Calculated properties

Formula	Symmetry	Method	Result
CuIr3	Cmmm	HSE06	vt (polycrystal) 2.702 km s⁻¹; Debye temperature (elastic) 376.4 K
Zn4OTe2S	P-42m	SevenNet-0 (machine-learned potential)	vt (polycrystal) 1.632 km s⁻¹; Debye temperature (elastic) 194.9 K
In6As2Se3S	C2	r²SCAN	vt (polycrystal) 2.223 km s⁻¹; Debye temperature (elastic) 256.8 K
CrB-type VB	Cmcm	PBEsol	vt (polycrystal) 6.522 km s⁻¹; Debye temperature (elastic) 1032 K
CsBiSeS	Cm	PBEsol	vt (polycrystal) 1.760 km s⁻¹; Debye temperature (elastic) 185.1 K; orientationally averaged effective hole mass (harmonic average) 1.321 m_e
MgAgGaSe2S	P1	PBEsol	vt (polycrystal) 1.886 km s⁻¹; Debye temperature (elastic) 220.1 K
ScBiAs2O8	Pnc2	SevenNet-0 (machine-learned potential)	vt (polycrystal) 2.501 km s⁻¹; Debye temperature (elastic) 362.4 K
La2TeSeHF	Imm2	PBEsol	vt (polycrystal) 2.626 km s⁻¹; Debye temperature (elastic) 313.2 K
Mg2Cd2ZnSe5	Imm2	PBEsol	vt (polycrystal) 1.903 km s⁻¹; Debye temperature (elastic) 214.8 K
K3Na6AsP2	Immm	PET-OMat-S (machine-learned potential)	vt (polycrystal) 2.267 km s⁻¹; Debye temperature (elastic) 258.2 K
BaCa3Sn2Bi2	Fmmm	PBEsol	vt (polycrystal) 1.699 km s⁻¹; Debye temperature (elastic) 180.8 K
GaAl2N3	Cmc21	r²SCAN	vt (polycrystal) 5.434 km s⁻¹; Debye temperature (elastic) 814.0 K
VMoGe4	C2/m	PBEsol	vt (polycrystal) 3.932 km s⁻¹; Debye temperature (elastic) 528.6 K
Sn2Cd2SeTe3	Pm	PBEsol	vt (polycrystal) 1.445 km s⁻¹; Debye temperature (elastic) 151.5 K
Ir4BiSb3P4	P1	PET-OMat-S (machine-learned potential)	vt (polycrystal) 2.824 km s⁻¹; Debye temperature (elastic) 348.2 K
Re9C2N	P-62m	PET-OMAD-S (machine-learned potential)	vt (polycrystal) 3.310 km s⁻¹; Debye temperature (elastic) 476.8 K